Q: What does r2SCAN+rVV10 give for the (106) surface of Na3In2AlTe6 (I-42d) (remark: perhaps lowered by a distortion)?
A: The surface energy is 0.4 J/m2.

Q: What does r²SCAN give for Pt<sub>2</sub>AuAl (P4/nmm)?
A: The bulk modulus is 198 GPa.

Q: What does r²SCAN give for the (113) facet of BaPdPtTlIn (P4/nmm)?
A: The surface energy is 0.7 J/m2.

Q: What does r2SCAN+rVV10 give for the (111) facet of Ra<sub>2</sub>RuH<sub>6</sub> (Fm-3m)?
A: The surface energy is 0.5 J/m2.

Task: estimate the r²SCAN result for the (001) facet of TaCoNi<sub>2</sub> (Cmcm).
Answer: work function 5.0 eV

Q: What does r²SCAN give for Fe4CoCuAs4 (I-4)?
A: The formation energy is 0.0 eV/atom.

Q: What does r²SCAN give for RbNaTlGaF<sub>6</sub> (F-43m)?
A: The net magnetic moment is 0.0 μB/atom.

Task: estimate the r²SCAN result for GeSi<sub>6</sub>C<sub>7</sub> (P6<sub>3</sub>).
Answer: bulk modulus 223 GPa

Task: estimate the evGW0 from r2SCAN result for PtGe<sub>2</sub>O<sub>6</sub> (P4<sub>2</sub>/mnm).
Answer: least direct gap by evGW0 3.95 eV

Q: What does r²SCAN give for the (110) surface of Al2SiSe (I-42d)?
A: The surface energy is 0.8 J/m2.

Q: What does r²SCAN give for LaGdO<sub>3</sub> (Pnma)?
A: The density is 7.24 g/cm³, the energy above competing phases is 36 meV/atom and the cohesive energy is 6.96 eV/atom.

Q: What does r²SCAN give for a neutral nitrogen vacancy defect (VN) in Mn<sub>10</sub>AlSi<sub>9</sub>N<sub>20</sub> (P1) (under nitrogen-rich conditions)?
A: The formation energy is 2.2 eV.

Q: What does r²SCAN give for a neutral oxygen vacancy defect (VO) in Gd<sub>2</sub>RuO<sub>6</sub> (P-3) (under oxygen-rich conditions)?
A: The formation energy is 0.8 eV.

Task: estimate the r²SCAN result for the (0001) surface of ScAuGe (P63mc).
Answer: surface energy 1.3 J/m2

Q: What does r²SCAN give for Hf<sub>3</sub>B<sub>3</sub>Sb<sub>2</sub> (P-3m1)?
A: The density is 10.51 g/cm³, the energy above competing phases is 148 meV/atom, the cohesive energy is 6.04 eV/atom and the states at Fermi level is 0.31 per eV per atom.

Task: estimate the r2SCAN+rVV10 result for Sn3I4Br2 (Fddd).
Answer: density 4.84 g/cm³ and cohesive energy 2.73 eV/atom